1. Zr₈Rh₂FeNi in P42₁2, No. 90, 2/2 SL: r²SCAN volume 19 Å³ per atom
2. WBC in P2/c, No. 13, 2/2 SL: HSE06 volume 9 Å³ per atom